- cubic Ag1 Al2 Ni1 in Fm-3m: DFT (LDA) density of states within about 0.4 eV of the Fermi level 0.255 states/eV per atom, energy of mixing from NiAl and AgAl in the Pm-3m structure 40.37 meV/atom
- tetragonal Co3 Fe1 in I4/mmm: MEAM (force field) volume 11.3 Å³/atom
- triclinic Mo3 Nb1 Se7 Te1 in P1, Al at the Mo position (next to 5 Se and 1 Te), substituted fraction x = 1/6: r2SCAN+D3(BJ) lattice constant a 3.413 Å, lattice constant b 5.900 Å, lattice constant c 13.45 Å, mean distance from the doped site to its 6 nearest neighbours 2.555 Å, change in volume per atom 2.281 %
- monoclinic C1 Ge1 Hf6 Si2 Ta2 in C2: MS-PBEl energy of formation -0.47 eV/atom
- tetragonal Co1 Cu3 Ti4 (100) in I4mm, 8.6-Å-thick slab: EAM (force field) surface energy 1.55 J/m2
- orthorhombic Co3 Cu5 in Fmmm: DFT-PBEsol volume 11.0 Å³/atom
- Ru2Al3 in I4/mmm: DFT (r2SCAN) lattice constant a 3.075 Å, lattice constant c 14.30 Å
- TaRhAl2 in P4/mmm, Hf substituting for Ta, 1 in 8: MS0 (remark: doubtful: it includes the strain energy of another functional's geometry) substitution energy -0.42 eV